Computed values

Formula & Symmetry & Theory & Calculated minimum direct band gap [eV] \\
\hline
SnAs2Te4 & R-3m & HSE06 & 0.50 \\